compound & symmetry & theory & result \\
\hline
Ba2VMoO6 & I4/mmm & r2SCAN+U & maximum magnetic moment on an individual atom 1.43 μB; magnetisation μ_0M 0.00 T; energy gain of the FM state over the most stable alternative spin configuration -19 meV per magnetic atom \\
SrHSeBr & C2/m & HSE06 hybrid DFT & calculated min. direct gap 4.27 eV \\
barium disilicate (BaSi2O5) & Pnma, orthorhombic & r2SCAN meta-GGA & total magnetic moment per atom 0.00 μB/atom \\
CrMnO6Ti2 & P1, triclinic & r2SCAN+U & ΔE_f -2.77 eV/atom \\
IIrSe & P3m1, trigonal & HSE06 hybrid DFT & calculated VBM–CBM gap 1.04 eV \\
CoPRu & Pnma, orthorhombic & r2SCAN meta-GGA & ΔE_f -0.49 eV/atom \\
CFLaN2 & Cmcm, orthorhombic & HSE06 hybrid DFT & calculated VBM–CBM gap 3.95 eV \\
BaLi2Si & Pmmn, orthorhombic & r2SCAN meta-GGA & total magnetic moment per atom 0.00 μB/atom \\